Calculated properties

monoclinic HfO2 in P21/c, Fe on Hf's site, charge +1, spin 5/2, about C1 symmetry, nucleus: O with 1 Fe at 1.80 Å and 2 Hf at 2.15 to 2.19 Å, 1.8 Å from the atom with the most spin / PBEsol on HSE06 geometries (remark: not a gapped ground state in this method) / isotropic ¹⁷O hyperfine coupling a -4.40 MHz / axial ¹⁷O hyperfine coupling b (A∥ = a + 2b) -4.55 MHz / quadrupole coupling eQVzz/h of ¹⁷O -3.67 MHz / net spin on the atom (in its Voronoi cell) 0.228 electrons
alpha-quartz silicon(IV) oxide, Irᵢ, charge +1, spin 1, about C2 symmetry, nucleus: O with 2 Si at 1.63 Å, 2.67 Å from the atom with the most spin, mean of 2 alike / r²SCAN on HSE06 geometries (remark: in a test radical the isotropic part was over 25% off the all-electron value) / isotropic ¹⁷O hyperfine coupling a -21.2 MHz / axial ¹⁷O hyperfine coupling b (A∥ = a + 2b) -4.89 MHz
alpha-aluminum(III) oxide, (Hᵢ + Mg_{Al}) complex, charge +1, spin 1/2, about C1 symmetry, nucleus: O with 4 Al at 1.87 to 2.03 Å, 2.46 Å from the atom with the most spin / PBEsol on HSE06 geometries (remark: this charge is never the stable one) / isotropic ¹⁷O hyperfine coupling a -11.8 MHz / axial ¹⁷O hyperfine coupling b (A∥ = a + 2b) -26.2 MHz / quadrupole coupling eQVzz/h of ¹⁷O -1.06 MHz / net spin on the atom (in its Voronoi cell) 0.161 electrons
m-zirconium(IV) oxide, As_{Zr}, charge -2, spin 1/2, about C1 symmetry, nucleus: O with 2 Zr at 1.97 to 1.98 Å, 2.61 Å from the atom with the most spin / HSE06 hybrid DFT (remark: this charge is never the stable one) / isotropic ¹⁷O hyperfine coupling a -32.0 MHz / axial ¹⁷O hyperfine coupling b (A∥ = a + 2b) -4.41 MHz / quadrupole coupling eQVzz/h of ¹⁷O 0.89 MHz / field-gradient asymmetry η 0.58 / net spin on the atom (in its Voronoi cell) 0.039 electrons / net s spin on the atom (in its PAW sphere) 0.004 electrons
ordered Hf₀.₅Zr₀.₅O₂ in Pc, no. 7, La_{Hf}, polar orthorhombic phase, Hf and Zr in alternate (001) planes, charge +1, spin 1, about C1 symmetry, nucleus: O with 1 Hf at 2.01 Å, 1 Zr at 2.15 Å, 1 O at 2.31 Å and 1 La at 2.49 Å, 2.31 Å from the atom with the most spin / r²SCAN on HSE06 geometries (remark: a lower, rearranged state exists; the defect's images may have set the spin's place; in a test radical the isotropic part was over 25% off the all-electron value) / isotropic ¹⁷O hyperfine coupling a -28.6 MHz / axial ¹⁷O hyperfine coupling b (A∥ = a + 2b) -27.6 MHz
monoclinic gallium sesquioxide, Cu_{Ga}, charge -1, spin 1/2, on the Ga site with 6 O at a mean 2.00 Å, about C1 symmetry, nucleus: O with 2 Ga at 1.80 to 1.89 Å and 1 Cu at 2.05 Å, 2.05 Å from the atom with the most spin / HSE06 hybrid DFT / isotropic ¹⁷O hyperfine coupling a -17.7 MHz / axial ¹⁷O hyperfine coupling b (A∥ = a + 2b) -6.09 MHz / net spin on the atom (in its Voronoi cell) 0.029 electrons / net s spin on the atom (in its PAW sphere) 0.002 electrons / net p spin on the atom (in its PAW sphere) 0.026 electrons
Si2N2O in Cmc21, vacancy of O, charge +1, spin 1/2, about Cs symmetry, nucleus: O with 2 Si at 1.62 to 1.63 Å, 3.62 Å from the atom with the most spin, mean of 2 alike / HSE06 hybrid DFT (remark: this charge is never the stable one) / isotropic ¹⁷O hyperfine coupling a -3.35 MHz / axial ¹⁷O hyperfine coupling b (A∥ = a + 2b) -0.36 MHz / quadrupole coupling eQVzz/h of ¹⁷O -5.40 MHz / field-gradient asymmetry η 0.10 / net spin on the atom (in its Voronoi cell) 0.002 electrons / net p spin on the atom (in its PAW sphere) 0.001 electrons
bixbyite diindium trioxide, Cu_{In}, charge +1, spin 3/2, on the In site with 6 O at a mean 2.18 Å, about C1 symmetry, nucleus: O with 1 Cu at 2.02 Å and 2 In at 2.26 to 2.37 Å, 2.02 Å from the atom with the most spin / PBEsol on HSE06 geometries (remark: the ground state is unsure; not a gapped ground state in this method) / isotropic ¹⁷O hyperfine coupling a -18.7 MHz / axial ¹⁷O hyperfine coupling b (A∥ = a + 2b) -19.1 MHz / quadrupole coupling eQVzz/h of ¹⁷O -5.53 MHz / net spin on the atom (in its Voronoi cell) 0.629 electrons